Computed values

| Crystal | Space group | Case | Theory | Volume [Å³/atom] |
|---|---|---|---|---|
| monoclinic Ca4N4SSe | #5 | - | PBEsol+D3(BJ) | 17 |
| trigonal SSe5Zr3 | #156 | -1% biaxial strain in the (0001) plane | r2SCAN+D3(BJ) | 25 |
| BaSrHfPtO6 | Cm | - | MACE-MPA-0 (machine-learned potential) | 14 |
| monoclinic CdMgS2 | #7 | - | PET-OMat-S+D3(BJ) (machine-learned potential) | 23 |